Task: estimate the r2SCAN result for BaCuSn3 in I4mm.
Answer: cell volume per atom 27 Å3/atom

Q: What does PET-OMAD-S+D3(BJ) (machine-learned potential) give for Mg2CdZnSe4 in Amm2 (remark: without LO-TO splitting)?
A: The highest-frequency Γ mode without LO–TO splitting is 306 cm⁻¹.

Task: estimate the HSE06 result for ordered Ge0.5Sn0.5S0.5Se0.5 in Cm (remark: doubtful: it relaxed to a cell whose proportions differ from the given one's by over 8%).
Answer: theoretical Eg (direct) 1.529 eV and hole effective mass (harmonic mean over directions) 0.451 m0

Task: estimate the r2SCAN result for ordered Ga0.5Al0.5O in R-3m (uniaxially strained by +2.4% along [1-100], zero transverse strain).
Answer: N(E) within ~0.2 eV of EF 0.017 states/eV per atom, elastic strain energy 6.313 meV/atom and uniaxial stress σ (positive in tension) 7.923 GPa

Q: What does HSE06 give for SrCa4CdS6 in C2/m (in the unit cell of SrCa4CdSe6)?
A: The average nearest-neighbour interatomic distance is 2.901 angstrom and the average distance from the S site to its 6 nearest neighbors is 2.982 angstrom.

Q: What does Stillinger-Weber (force field) give for ordered Hg0.8Zn0.2S0.4Te0.6 in R3m?
A: The cell volume per atom is 29 Å3/atom.

Task: estimate the r2SCAN result for GaAsSiO in P4/nmm.
Answer: N(E) within ~0.2 eV of EF 0.266 states/eV per atom

Q: What does PBEsol give for Li2CdSiSe4 in I-4 (-1.6% uniaxial strain parallel to [100])?
A: The cell volume per atom is 24 Å3/atom.

Q: What does r2SCAN give for SrSn5 in P6/mmm?
A: The out-of-plane (c-axis) ρλ product is 22.93 10⁻¹⁶ Ω m².

Q: What does HSE12s give for SnPbSi in Imm2 (in the unit cell of SnGeSi)?
A: The theoretical energy gap is 0.0 eV.

Task: estimate the SevenNet-0 (machine-learned potential) result for scandium niobate in C2/c.
Answer: lowest optical-branch frequency at the BZ center (negative for an imaginary mode) 98.04 cm⁻¹

Task: estimate the r2SCAN result for TiNb3S8 in R3m.
Answer: magnetic moment 0.2 μ_B/atom

Q: What does HSE06 give for FrRb2Ag3As2 in R-3m?
A: The density is 5.611 g/cc, the average nearest-neighbour interatomic distance is 2.988 angstrom, the unit-cell parameter a is 6.353 angstrom, the cell length c is 22.04 angstrom and the average distance from the As site to its 3 nearest neighbors is 2.551 angstrom.

Q: What does PBEsol give for GdAuZn2Ga in I-4m2?
A: The N(E) within ~0.2 eV of EF is 0.564 states/eV per atom, the spin polarization P close to the Fermi level is -7.63 % and the max. atomic spin moment ms is 7.047 μB.

Task: estimate the PBEsol result for LaGeTaO6 in P-31c.
Answer: electron band mass 1.08 m0

Task: estimate the PBEsol result for LiVCoAl in F-43m.
Answer: lowest optical-branch frequency at the BZ center (negative for an imaginary mode) 244.1 cm⁻¹